Simulation summary

- PdInNiSn2 (space group P3m1): optB86b-vdW energy of formation -0.2 eV per atom
- rhombohedral Al4InAsSb4 (space group R3m): DFT-r2SCAN energy of formation -0.3 eV per atom
- tetragonal Mo3Ti (space group P4/mmm): PET-OMAD-S (machine-learned potential) energy of formation -0.1 eV per atom
- cubic SnAgTa6 (space group Pm-3): TPSS energy of formation 0.1 eV per atom
- monoclinic Ga2Al2N3P (space group Cm): DFT-PBEsol energy of formation -0.7 eV per atom
- monoclinic lutetium pyrosilicate (Lu2Si2O7) (space group C2/m): SevenNet-0 (machine-learned potential) energy of formation -3.3 eV per atom
- Pb2Zn2Se3Te (space group C2): DFT-PBEsol energy of formation -0.4 eV per atom
- tetragonal HgBeGeTe4 (space group I-4): PBEsol+D3(BJ) (remark: doubtful: it includes the strain energy of another functional's geometry) energy of formation 0.0 eV per atom
- CaPtGe (space group P63/mmc): r2SCAN+SOC energy of formation -0.9 eV per atom
- Mg3HgS2Se2 (space group R3m): r2SCAN+D3(BJ) energy of formation -1.2 eV per atom
- ZrV2C2 (space group R-3m): r2SCAN+SOC energy of formation -0.7 eV per atom
- rhombohedral Pb3Mn2Se2Te3 (space group R3m): DFT (LDA) (remark: not the ground state; doubtful: it includes the strain energy of another functional's geometry) energy of formation -0.1 eV per atom